PBEsol run on rock-salt PbSe (Fm-3m), (110) surface plane, 4.4 Å film finished: E_vac − E_CBM = 3.3 eV [observed: PbSe (Fm-3m): electron affinity 4.2 eV]